Task: estimate the DFT (PBEsol) result for tetragonal ordered MnSe₀.₅Te₀.₅ (P4̄m2, tetragonal) (remark: not the ground state).
Answer: density of states within about 0.2 eV of the Fermi level 0.536 states/eV per atom, mean Fermi velocity 2.327 10⁵ m/s, spin polarisation near the Fermi level -36.72 % and largest spin moment on one atom 4.251 μB

Q: What does DFT (PBE) give for SnGe (Imm2) (+1% biaxial strain in the (010) plane) (remark: doubtful)?
A: The density of states within about 0.2 eV of the Fermi level is 0.142 states/eV per atom.

Task: estimate the DFT (PBEsol) result for orthorhombic CdMgSSe (Pmm2, orthorhombic) (-2% (001) biaxial strain) (remark: without LO-TO splitting).
Answer: highest zone-center phonon 334 cm-1

Task: estimate the DFT (PBE) result for SnCoO2 (Pmmm) (remark: doubtful).
Answer: density of states within about 0.4 eV of the Fermi level 0.662 states/eV per atom